{"formula": "rhombohedral NiRuSi4", "sg": "R-3m", "case": "on the lattice of RuIrSi4", "xc": "PW91", "density of states within about 0.2 eV of the Fermi level [states/eV per atom]": 0.452}
{"formula": "AlBNAs", "sg": "Pmm2", "xc": "GGA-PBE", "density of states within about 0.2 eV of the Fermi level [states/eV per atom]": 0.201, "mean Fermi velocity [10⁵ m/s]": 8.294}
{"formula": "hexagonal MoN", "sg": "P6_3/mmc", "case": "+2% biaxial strain in the (0001) plane", "xc": "PBE+rVV10L", "density of states within about 0.2 eV of the Fermi level [states/eV per atom]": 0.426}
{"formula": "hexagonal PbHgTi4C2", "sg": "P-6m2", "xc": "GGA-PBEsol", "density of states within about 0.2 eV of the Fermi level [states/eV per atom]": 0.407}
{"formula": "tetragonal ZnCuO2", "sg": "P4/nmm", "xc": "GGA-PBE", "remark": "doubtful", "density of states within about 0.2 eV of the Fermi level [states/eV per atom]": 0.248}
{"formula": "tetragonal Tl2SbBi", "sg": "P4/mmm", "case": "+2% uniaxial strain along [001], other dimensions held", "xc": "DFT-LDA", "density of states within about 0.2 eV of the Fermi level [states/eV per atom]": 0.533, "mean Fermi velocity [10⁵ m/s]": 6.482, "energy relative to the unstrained cell [meV/atom]": 2.224, "uniaxial stress, positive in tension [GPa]": 0.993}
{"formula": "monoclinic NbTa2CN2", "sg": "Pm", "case": "+1.5% uniaxial strain along [010]", "xc": "GGA-PBEsol", "density of states within about 0.2 eV of the Fermi level [states/eV per atom]": 0.223}
{"formula": "rhombohedral AlTi2Co", "sg": "R3m", "xc": "GGA-PBE", "remark": "doubtful", "density of states within about 0.2 eV of the Fermi level [states/eV per atom]": 1.009}
{"formula": "orthorhombic PtSi", "sg": "Pnma", "case": "-2% biaxial strain in the (001) plane", "xc": "WC", "density of states within about 0.2 eV of the Fermi level [states/eV per atom]": 0.246}
{"formula": "tetragonal Ga2O2Se", "sg": "I4/mmm", "xc": "DFT-LDA", "density of states within about 0.2 eV of the Fermi level [states/eV per atom]": 0.189}
{"formula": "monoclinic SnAlZn3Ag3", "sg": "Pm", "case": "on the lattice of Ag3Zn3InSn", "xc": "DFT-LDA", "remark": "doubtful", "density of states within about 0.2 eV of the Fermi level [states/eV per atom]": 0.312}
{"formula": "tetragonal WTi2N3", "sg": "I4/mmm", "xc": "GGA-PBE", "density of states within about 0.2 eV of the Fermi level [states/eV per atom]": 0.524}
{"formula": "hexagonal Cu2Li", "sg": "P6/mmm", "xc": "GGA-PBE", "density of states within about 0.2 eV of the Fermi level [states/eV per atom]": 0.282, "mean Fermi velocity [10⁵ m/s]": 9.992}
{"formula": "trigonal Al3NiRhIr", "sg": "P3m1", "xc": "r2SCAN meta-GGA", "density of states within about 0.2 eV of the Fermi level [states/eV per atom]": 0.514}
{"formula": "hexagonal Al3Ta2Sc2", "sg": "P6/mmm", "xc": "GGA-PBEsol", "density of states within about 0.2 eV of the Fermi level [states/eV per atom]": 0.584}
{"formula": "K2AgFeH6", "sg": "P4/mmm", "xc": "AM05", "density of states within about 0.2 eV of the Fermi level [states/eV per atom]": 0.493, "spin polarisation near the Fermi level [%]": -81.47, "largest spin moment on one atom [μB]": 1.885}
{"formula": "triclinic In2AuSb2", "sg": "P-1", "case": "+1.5% biaxial strain in the (001) plane, other dimensions held", "xc": "WC", "density of states within about 0.2 eV of the Fermi level [states/eV per atom]": 0.404}
{"formula": "monoclinic Ni3PdSi4", "sg": "Pm", "case": "+2.4% uniaxial strain along [001]", "xc": "GGA-PBEsol", "density of states within about 0.2 eV of the Fermi level [states/eV per atom]": 0.289, "energy relative to the unstrained cell [meV/atom]": 3.663, "uniaxial stress, positive in tension [GPa]": 3.793}
{"formula": "fluorite-type CoSi2", "sg": "Fm-3m", "xc": "GGA-PBE", "density of states within about 0.2 eV of the Fermi level [states/eV per atom]": 0.353, "mean Fermi velocity [10⁵ m/s]": 7.350}
{"formula": "tetragonal ZnPtY2", "sg": "P4/mmm", "case": "+1% biaxial strain in the (001) plane, other dimensions held", "xc": "GGA-PBEsol", "density of states within about 0.2 eV of the Fermi level [states/eV per atom]": 0.601, "mean Fermi velocity [10⁵ m/s]": 4.695, "energy relative to the unstrained cell [meV/atom]": 2.700, "mean in-plane stress, positive in tension [GPa]": 2.083}
{"formula": "trigonal ordered SnS1.5Se0.5", "sg": "P3m1", "xc": "optB86b-vdW", "density of states within about 0.2 eV of the Fermi level [states/eV per atom]": 0.368}
{"formula": "HgZn4As3", "sg": "P4/mmm", "xc": "PW91", "density of states within about 0.2 eV of the Fermi level [states/eV per atom]": 0.292}
{"formula": "cubic Li2AgSb", "sg": "Fm-3m", "xc": "GGA-PBEsol", "density of states within about 0.2 eV of the Fermi level [states/eV per atom]": 0.301, "mean Fermi velocity [10⁵ m/s]": 6.307, "elastic constant C11 [GPa]": 50.76, "elastic constant C12 [GPa]": 52.06, "elastic constant C44 [GPa]": 47.69}
{"formula": "cubic ReTiCa2O6", "sg": "Fm-3m", "xc": "GGA-PBE", "density of states within about 0.2 eV of the Fermi level [states/eV per atom]": 0.411}